the reaction CH3N(CH)CH2* + O* → CH3N(CH)CH* + OH* on Mo(110) by RPBE//rev-vdW-DF2 -> activation barrier from the separately adsorbed reactants 1.45 eV
the gas-phase dissociative ionization e⁻ + LuO → Lu⁺ + O + 2 e⁻ by ωB97M-V//ωB97X-D3(BJ) (remark: not checked against measurements) -> thermochemical threshold energy at 0 K 11.77 eV
otherwise H-saturated Si(110) surface, band of the antisymmetric C-H stretch of CH3 bonded to Si (2 modes per cell) at the reacting site before the step SiH2CH3* → SiH* + CH4(g) (at two bonded surface atoms (Si-SiH2CH3 and Si-H)), in-plane cell area of 1.3 nm² by rev-vdW-DF2 -> mean length of the stretching bonds 1.102 Å
a free-standing (100) film of 8 cation layers cut from tetragonal (P42/nmc) HfO2, indexed on a 3.6 × 3.6 × 5.2 Å cell, with 1 × (3 O replaced by 2 N) on each face per 37 Å² cell by r2SCAN+rVV10 (remark: not checked against measurements) -> energy of the crystal that it was cut from relative to the bulk monoclinic (P21/c) phase 127.8 meV per cation